| Formula | Symmetry | Case | Functional | Remark | Result |
|---|---|---|---|---|---|
| In3Al4As4Sb3 | P1 | neutral Sb-on-In antisite (next to 4 Sb), 42-atom cell | DFT-HSE06 | doubtful: the k-points may have missed a band edge, or a crossing of bands | computed electronic gap between occupied and empty levels 0.377 eV |
| MgBeZn₂Te₄ (11-20) surface | P3m1, #156 | 6.4 Å film | DFT-PBEsol | - | computed smallest valence-to-conduction band gap at the same k-point 1.925 eV |